Calculated properties

compound, method, remark, n-type Schottky barrier height [eV], p-type Schottky barrier height [eV]
rhombohedral nickel subsulfide (01-12)/monoclinic AlGa3N4(010) [wurtzite (11-20)] Schottky contact, r²SCAN+rVV10 with HSE06 band edges, this method failed a lab check: a barrier's change between two metals on one substrate, 1.65, 2.09